Calculated properties

Formula	Symmetry	Functional	Result
Er₂O₄SSi	No. 64	r²SCAN	V_zz(Si) 1.42 ×10²¹ V/m²; electric field gradient asymmetry η at the silicon nucleus 0.24; V_zz(S) -2.08 ×10²¹ V/m²; electric field gradient asymmetry η at the sulfur nucleus 0.17; magnitude of C_Q(S) 3.50 MHz; highest pure quadrupole resonance frequency of sulfur 1.76 MHz
Br₆ReTl₂	No. 225	r2SCAN+rVV10	V_zz(Tl) 0.005 ×10²¹ V/m²; electric field gradient asymmetry η at the thallium nucleus 0.00; V_zz(Br) 28.1 ×10²¹ V/m²; electric field gradient asymmetry η at the bromine nucleus 0.00; magnitude of C_Q(Br) 210 MHz; highest pure quadrupole resonance frequency of bromine 105 MHz
Al₂O₈PbTi₂	No. 147	r²SCAN	V_zz(Pb) -1.06 ×10²¹ V/m²; electric field gradient asymmetry η at the lead nucleus 0.00; V_zz(Al) -0.34 ×10²¹ V/m²; electric field gradient asymmetry η at the aluminum nucleus 0.00; magnitude of C_Q(Al) 1.20 MHz; highest pure quadrupole resonance frequency of aluminum 0.360 MHz
GaNi₆Zn	No. 123	r²SCAN	V_zz(Zn) 0.30 ×10²¹ V/m²; electric field gradient asymmetry η at the zinc nucleus 0.00; magnitude of C_Q(Zn) 0.875 MHz; highest pure quadrupole resonance frequency of zinc 0.263 MHz; V_zz(Ga) -0.28 ×10²¹ V/m²; electric field gradient asymmetry η at the gallium nucleus 0.00